We ran DD-PBE0 on HSE06 geometries on H_i-V_P in zinc-blende GaP (charge -1, spin 1/2, about Cs symmetry, nucleus: P with 4 Ga at 2.35 to 2.40 Å, 2.4 Å from the atom with the most spin) and found that its net spin on the atom (in its Voronoi cell) is 0.075 electrons. When a Ga atom (bonded to 4 O at 1.79 to 1.89 Å) in amorphous In-Ga oxide (In:Ga = 1:2) (defect-free, quenched sample 7) is calculated with HSE06 on r2SCAN geometries (remark: such values missed their lab check; a learned potential made the glass), the quadrupole coupling C_Q of ⁷¹Ga is -15.8 MHz. We ran HSE06 on the B_i defect in alpha-quartz SiO2 (net spin moment: 0 μB for charge +3, 1 μB for charge +2) (remark: one charge is never the lowest (negative U); an unsure charge correction; the carrier changes its orbital on the way; one vibration describes it poorly; such barriers missed their lab check, and real ones can be far lower) and found that its classical capture barrier from the configuration-coordinate curves (hole capture at charge +2) is 0.00 eV. We ran r2SCAN on an O atom (bonded to 3 Ga at 1.83 to 2.02 Å) in a-In-Ga-O (cation ratio In:Ga = 1:5) (quenched structure 6, no defects) (remark: such values missed their lab check; a learned potential made the glass) and found that its quadrupole coupling C_Q of ¹⁷O is 4.14 MHz and its field-gradient asymmetry η is 0.80. We ran r2SCAN on HSE06 geometries on Ni on Y's site in cubic Y2O3 (Ia-3) (charge 0, spin 1/2, on the Y site with 6 O at a mean 2.28 Å, about Ci symmetry, nucleus: Y with 6 O at 2.23 to 2.34 Å, 3.96 Å from the atom with the most spin, mean of 2 alike) (remark: hardly checked against measurements for such a metal; the isotropic part lacks core polarization) and found that its isotropic ⁸⁹Y hyperfine coupling a is 0.65 MHz and its axial ⁸⁹Y hyperfine coupling b (A∥ = a + 2b) is 0.27 MHz. When the reaction Rh(acac)(cod)* → Rh(acac)* + cod* on Rh(211) precovered with 1.1 acac per nm² (1.78 nm² cell, acac: acetylacetonate, cod: 1,5-cyclooctadiene) is calculated with RPBE//rev-vdW-DF2 (remark: the barrier may be far too high, as the path may not begin at the reactant's lowest pose; close to its periodic image, so may depend on the cell's size; the clean surface was searched harder than the layer; DFT didn't follow the whole path), the energy of the transition state less that on the clean surface, both relative to the gas is 1.10 eV. When P bound to the Si vacancy in WSi2 (I4/mmm) (P adjacent to 5 W and 9 Si, including the cost of creating the vacancy, PH3 as P source with H2 as by-product, elemental reservoir for the removed Si) is calculated with RPBE on rescaled r2SCAN geometries (remark: not checked against measurements; vacancy energies converge slowly with the cell's size in this crystal), the solution energy (without zero-point energy) is 0.62 eV and the solution energy (with zero-point energy from r2SCAN) is 0.45 eV. When He migration by the interstitial mechanism in TaN (P-62m) (at the highest saddle for diffusion in three dimensions, He next to 2 Ta and 2 N) is calculated with r2SCAN (remark: rough, from a coarse k-mesh), the relaxation volume is 9.3 Å³. When the recoil ejection of AlCl from the surface of initially bare α-Al2O3(0001), then modified (O replaced by 2 Cl: 2.9 per nm²) (kick along the outward normal to the group fragment of 1 Al and 1 Cl as a whole with ligands that it shared with its neighbours, which has 3 Al-O and 1 Cl-Al bonds to the surface and whose Al lies 2.31 Å below the highest atom, 1.37 nm² cell at 0 K, one trajectory after a recoil of 22.56 eV) is calculated with r2SCAN molecular dynamics, the greatest force pulling the fragment of 1 Al and 1 Cl back is 8.44 eV/Å, the rise of the fragment of 1 Al and 1 Cl at the greatest force is 1.04 Å, the angle of its flight from the normal (as the fragment of 1 Al and 1 Cl comes clear) is 12 degrees, the kinetic energy of its lateral motion (as the fragment of 1 Al and 1 Cl comes clear) is 0.23 eV, the kinetic energy of its rotation and vibration (as the fragment of 1 Al and 1 Cl comes clear) is 0.08 eV and the kinetic energy of the slab (as the fragment of 1 Al and 1 Cl comes clear) is 1.87 eV. We ran RPBE//rev-vdW-DF2 on the surface reaction NH3* + I* → NH2* + HI* on the Al-terminated Ni2Al3(10-11) surface (remark: the path's real top is probably higher; only an estimate, as no saddle converged) and found that its activation barrier from the separately adsorbed reactants is 2.00 eV. We ran r2SCAN on HSE06 geometries on N_i-Sn_Hf in monoclinic HfO2 (charge +2, spin 1/2, about C1 symmetry, nucleus: O with 4 Hf at 2.08 to 2.25 Å, 2.41 Å from the atom with the most spin) and found that its quadrupole coupling eQVzz/h of ¹⁷O is -1.13 MHz and its net spin on the atom (in its Voronoi cell) is 0.020 electrons. We ran binary-encounter-Bethe (BEB) theory on Hartree-Fock orbitals with an ωB97M-V threshold on gaseous TeI (name: tellurium monoiodide) (remark: this method missed its lab check) and found that its peak total electron-impact ionization cross section is 10.7 Å². When an In atom (bonded to 5 O; 2.39 Å from the defect) at interstitial H (charge +1; as a hydroxyl; nearest metals In at 2.4 Å, Zn at 2.6 Å, In at 2.6 Å, In at 2.9 Å and Ga at 3.0 Å) in a-InGaZnO (In:Ga:Zn = 3:1:1) is calculated with HSE06 on r2SCAN geometries (remark: such values missed their lab check, which had only other elements; a learned potential made the glass), the quadrupole coupling C_Q of ¹¹⁵In is 235 MHz. When the band of the Si-H stretch of SiH2 bonded to N and O (the higher in wavenumber of 2 such; one mode per cell) at the reacting site before the step O-SiH2(NHtBu)* + H2O → O-SiH2(OH)* + tBuNH2 (earlier: SiH2(NHtBu)2 binds at O-H and loses NHtBu as tBuNH2) on a-InGaZnO4 surface at a coverage of 6.9 OH/nm² (A_cell = 1.2 nm²) is calculated with r2SCAN+rVV10 (remark: not checked against measurements; one small patch, and a learned potential made the glass), the infrared intensity (per cell, field normal to the surface) is 31 km/mol. When the band of the Si-H stretch of SiH bonded to three Si (one mode per cell) at the reacting site after the step GeH3CH3(g) → GeH2CH3* + H* (at the two atoms of one dimer (bare Si and bare Si)) on clean, 2×1-reconstructed (001) face of silicon (A_cell = 2.4 nm²) is calculated with rev-vdW-DF2 (remark: the product may have lower forms), the mean length of the stretching bonds is 1.507 Å. We ran HSE06 on r2SCAN+rVV10 geometries on (Ga, Y) co-doped layered hexagonal AlN with 8.33% Ga and 8.33% Y on the cation sites, layers held flat (0 GPa, Al40Ga4Y4N48 quasirandom supercell, single configuration) (remark: not checked against measurements) and found that its highest filled level relative to the wurtzite phase's (aligned at the anions) is 0.93 eV and its lowest empty level relative to the wurtzite phase's (aligned at the anions) is 0.16 eV. We ran rev-vdW-DF2 on the reaction AlH* → Al* + H* on Al-terminated D023-ZrAl3(110) and found that its Al-H distance in the transition state (breaking bond) is 2.44 Å, its magnitude of the transition state's imaginary frequency (rigid slab) is 234 cm-1, its net Bader charge on the adsorbate in the transition state is -0.59 e and its zero-point correction to the forward barrier is -0.03 eV. When an O atom (bonded to 4 In; 1.74 Å from the defect) at interstitial H (charge +1; as a hydroxyl; nearest metals In at 2.6 Å, In at 2.6 Å, In at 2.6 Å, In at 2.7 Å and In at 2.8 Å) in In2O3 (amorphous) is calculated with LAK on r2SCAN geometries (remark: such values missed their lab check; a learned potential made the glass), the quadrupole coupling C_Q of ¹⁷O is 2.24 MHz. We ran transition-state theory with Eckart tunneling on PBE0-D3(BJ)//ωB97X-D3(BJ) on the gas-phase abstraction Ru(acac)2(CO)2 + OH → Ru(CH3C(O)CHC(CH2)O)(acac)(CO)2 + H2O (acac: acetylacetonate) (remark: not checked against measurements; overstated, as the saddle lies below the reactants) and found that its log10 of the rate constant in cm³ molecule⁻¹ s⁻¹ (100 °C, high-pressure limit) is -10.9, its log10 of the rate constant in cm³ molecule⁻¹ s⁻¹ (200 °C, high-pressure limit) is -11.5, its log10 of the rate constant in cm³ molecule⁻¹ s⁻¹ (300 °C, high-pressure limit) is -11.8 and its log10 of the rate constant in cm³ molecule⁻¹ s⁻¹ (400 °C, high-pressure limit) is -11.9. When a C atom (in C4F2; bonded to F and 2 C, and to Ta of the surface) of reacted hexafluorobutadiene (split into 4 × F (on Ta) and C4F2 (on Ta)) on bare Ta(110) (coverage 0.81 per nm²) is calculated with r2SCAN ΔSCF on r2SCAN+rVV10 geometries (remark: not checked against measurements; other products may be lower), the core-level C 1s binding-energy shift (relative to C bonded to 2 C and F in gaseous C4F6, after adding the adsorbate-free surface's work function) is -3.28 eV, the initial-state part of the C 1s shift (relative to C bonded to 2 C and F in gaseous C4F6, after adding the adsorbate-free surface's work function) is 0.52 eV and the final-state (screening) part of the C 1s shift (relative to C bonded to 2 C and F in gaseous C4F6, after adding the adsorbate-free surface's work function) is -3.80 eV. We ran rev-vdW-DF2 on an ordered monolayer of the carboxylic acid C19H38O2 (R-COOH → RCOO* + ½ H2, R = octadecyl) on bare RuAl(110) (3.99 molecules per nm², 1 per cell) (remark: this kind of calculation missed its lab check; r2SCAN+rVV10's magnetism here may be an artefact; such tilts were far too large) and found that its tilt of the tails from the surface normal is 46 degrees. We ran HSE06 ΔSCF on an O atom (bonded to 1 H at 0.97 Å and 2 In at 2.10 to 2.22 Å; bonded to the added H; 3.0 Å into the amorphous In2O3 from the interface) at Al on In's site with added H (charge +1; 3.5 Å into the amorphous In2O3 from the interface) in a stack of a-HfO2 on a-In2O3 (remark: atoms' shifts narrowly missed their lab check; one small model of the interface; includes a wider rearrangement of the stack) and found that its core-level O 1s binding-energy shift (relative to the mean line inside the amorphous In2O3 without the defect) is 1.35 eV. When an O atom (bonded to 4 In at 2.12 to 2.31 Å) in a-In-Zn-O (cation ratio In:Zn = 5:1) (quenched structure 7, no defects) is calculated with HSE06 on r2SCAN geometries (remark: such values missed their lab check; a learned potential made the glass), the quadrupole coupling C_Q of ¹⁷O is 3.06 MHz. When nitrogen on the oxygen site near the Al2O3/Al0.25Ga0.75N(0001) interface (depth 2.8 Å in a-Al2O3 from interface 1 with the Ga face (0001) of Al0.25Ga0.75N, site with 4 Al neighbours) is calculated with HISS (remark: one site in one model; a metastable level in HSE06; includes a wider rearrangement of the stack; its depth differs with its charge; the same calculation in HSE06 missed its lab check), the transition level above valence band of Al0.25Ga0.75N (+1/0) is 2.60 eV.